crystal & case & functional & core-level C 1s binding energy (from the vacuum level of the adsorbate-free surface, calibrated to one measured line) [eV] \\
\hline
hydroxylated α-Al2O3(0001), with 15.3 bridging OH per nm² & C atom (in a molecule with no bond to the surface; bonded to 2 H and 2 C) of intact adsorbed EtCOOH, coverage 0.73 per nm² & HSE06 ΔSCF on r2SCAN+rVV10 geometries & 290.38 \\